First-principles data

## TaNbNi₂Al₄ (Cm), (010) surface plane, slab thickness = 5.6 Å
GGA-PBEsol results
E_vac − EF: 4.37 eV

## MnBiO4, (110) film, about 8 Å thick (on the ordered crystal's own axes)
GGA-PBEsol results
E_vac − EF: 5.60 eV

## Hf₃Rh₂PdGaAl₂ (Amm2), (010) surface plane, slab thickness = 18.6 Å
LDA results
E_vac − EF: 4.44 eV

## Rb₂Pd₃S₄ (Fddd), (010) surface plane, slab thickness = 10.7 Å
LDA results
E_vac − EF: 4.30 eV

## BaGa₅ (P6/mmm), (101̄0) surface plane, slab thickness = 7.9 Å
rev-vdW-DF2 results
E_vac − EF: 4.16 eV

## MgPtO₃ (R3c), (112̄0) surface plane, slab thickness = 5.2 Å
GGA-PBEsol results
E_vac − EF: 6.06 eV

## Fe2CoPt2Ni (P4mm), (110) surface, 3.7 Å film
mTASK results
E_vac − EF: 4.42 eV

## Co₃Zn (R3̄m), (112̄0) surface plane, slab thickness = 6.3 Å
HSE results
E_vac − EF: 4.28 eV

## YGe (Pnma), (100) surface plane, slab thickness = 7.9 Å
r²SCAN results
E_vac − EF: 2.42 eV

## Mn2Bi3 (R-3c), (0001) surface, 8.7 Å film
GGA-PBEsol results
E_vac − EF: 3.92 eV

## WReS₄ (Pmmn), freestanding sheet, layer count 1
vdW-DF-cx results
E_vac − EF: 4.36 eV

## Mg₂Y₃Au₃Zn (Amm2), (010) surface plane, slab thickness = 19.5 Å
r²SCAN results
E_vac − EF: 3.39 eV

## Hf₃IrAl₃Si₂ (P6̄2m), (101̄0) surface plane, slab thickness = 22.7 Å
HSE results
E_vac − EF: 3.58 eV

## BaSrPtGe (R3m), (112̄0) surface plane, slab thickness = 6.6 Å
LDA results
E_vac − EF: 3.00 eV

## Sc₆PAs₅ (C2/m), (010) surface plane, slab thickness = 17.1 Å
HSE results
E_vac − EF: 4.33 eV

## Pt₄CuGa (C2/m), (100) surface plane, slab thickness = 22.0 Å
optPBE-vdW results
E_vac − EF: 5.75 eV

## Hf₂TiTe₆, neutral Te vacancy (next to 3 Hf) in a sheet, calculated in a cell of 27 atoms
GGA-PBEsol results
E_vac − EF: 4.60 eV

## La₅As₄Bi (I4/mmm), (110) surface plane, slab thickness = 6.2 Å
GGA-PBEsol results
E_vac − EF: 3.70 eV

## MgMnSi (P4/nmm), (100) surface plane, slab thickness = 3.8 Å
HSE results
remark: doubtful
E_vac − EF: 3.98 eV

## Ti5In (P-62m), (10-10) surface, 17.5 Å film
rev-vdW-DF2 results
E_vac − EF: 3.04 eV

## LaCoAl (Pbcm), (100) surface plane, slab thickness = 16.7 Å
r²SCAN results
E_vac − EF: 2.22 eV

## FeCo₄Ni₈ (C2/m), (100) surface plane, slab thickness = 3.9 Å
GGA-PBEsol results
E_vac − EF: 4.52 eV

## SrAuIn (Pnma), (100) surface plane, slab thickness = 7.7 Å
r²SCAN+SOC results
E_vac − EF: 3.67 eV

## Mg₂IrSi₂ (P4/mbm), (100) surface plane, slab thickness = 9.3 Å
HSE12s+SOC results
E_vac − EF: 4.02 eV